the aqueous conversion of [Zn(C2O4)2(H2O)]²⁻ (trigonal bipyramidal, singlet, ligand bound by 4 carboxyl O) to [Zn(C2O4)2(H2O)2]²⁻ (octahedral, singlet, ligand bound by 4 carboxyl O) (balanced by liquid water; ligand, in any protonation state: oxalate) was studied in ωB97M-V/SMD//B3LYP-D4 with no outer waters (remark: not checked against measurements), where its standard ΔG at 25 °C equals 4.8 kJ mol⁻¹.